Computed values

a-SiO$_2$ with 4.1 OH/nm², reaction O-H* + AlCl3 → O-AlCl2* + HCl (first ligand exchange), periodic surface cell, 1.45 nm² by ωB97M-V//r2SCAN+rVV10 with a CCSD(T) cluster correction (remark: not checked against measurements; one patch of a glass that a learned potential made) → adsorption energy before reaction (negative if bound) -1.82 eV, reaction energy (from the separated reactants to the separated products) -0.96 eV, reaction energy (from the separated reactants to the adsorbed products, before desorption) -1.18 eV, desorption energy of the gaseous product 0.21 eV
clean Si(001)-(2×1) surface, reaction C2H4(g) → C2H4* (addition to dangling bonds; one C atom bonds to each site) at neighbouring atoms of two dimers in one row (bare Si and bare Si), periodic surface cell, 2.36 nm² by rev-vdW-DF2//r2SCAN+rVV10 (remark: not checked against measurements) → adsorption energy before reaction (negative if bound) -0.72 eV